First-principles data

Sr3CaZn2N4 [Amm2] by PBEsol → formation energy -0.68 eV per atom
TiSi2C3 [I-4m2], (001) plane strained biaxially by +0.5% by PBE → calculated band gap 0.85 eV
perovskite KMgF3 [Pm-3m] by r2SCAN → mean electron effective mass 0.52 electron masses
ordered Hf0.5Zr0.5VN2 [P4/mmm] by MACE-MPA-0 (machine-learned potential) → formation energy -1.35 eV per atom
W2CSi [P-6m2] by PBEsol → density of states within about 0.2 eV of the Fermi level 0.324 states/eV per atom, mean Fermi velocity 4.887 10⁵ m/s, shear modulus (Hill average) 177.2 GPa, Young's modulus (Hill average) 444.4 GPa, elastic constant C11 461.6 GPa, elastic constant C12 191.6 GPa
TlLi2Sb [Fm-3m] by r2SCAN → density 6.487 g/cm³, mean distance to the nearest neighbour 3.046 Å, lattice constant a 7.035 Å, mean distance from the Tl site to its 8 nearest neighbours 3.046 Å
ordered SnSb0.5As0.5 [P4/mmm] by AM05 (remark: doubtful) → density of states within about 0.4 eV of the Fermi level 0.402 states/eV per atom
Ru2Ir [P-3m1] by r2SCAN → resistivity from phonons at 300 K (in the basal plane) 7.848 μΩ cm, resistivity from phonons at 300 K (along c) 12.01 μΩ cm, electron-phonon coupling constant λ 0.644, electrons' mean free path at 300 K 5.619 nm
KLaO2 [R-3m] by PBEsol → lowest optical phonon at the zone centre (negative if imaginary) 88.58 cm⁻¹, mean lattice thermal conductivity at 300 K 4.851 W/(m K), lattice thermal conductivity across the c axis at 300 K 6.069 W/(m K), lattice thermal conductivity along the c axis at 300 K 2.415 W/(m K), mean lattice thermal conductivity at 300 K with a single isotope of each element 4.868 W/(m K)
B3 AlP, pressure: 8 GPa by PBEsol+D3 → mean electron effective mass 0.30 electron masses
nickeline (NiAs) [P63/mmc], at 2 GPa by PBEsol → change in volume -1.247 %
Hf2NbCN2 [P3m1] by PBE → density of states within about 0.2 eV of the Fermi level 0.291 states/eV per atom
TiRuAl2 [F-43m] by PBEsol → density 5.948 g/cm³, mean distance to the nearest neighbour 2.640 Å, lattice constant a 6.096 Å, mean distance from the Ru site to its 12 nearest neighbours 2.776 Å
TaMo [Cmmm], with the lattice vectors of WMo by LDA → density of states within about 0.2 eV of the Fermi level 0.559 states/eV per atom, mean Fermi velocity 8.122 10⁵ m/s
GaAl2N3 [I-4m2] by PET-OMAD-S (machine-learned potential) (remark: without LO-TO splitting) → highest zone-center phonon frequency 759 cm⁻¹
Li2CuSb [F-43m] by PBEsol → calculated smallest direct gap 1.006 eV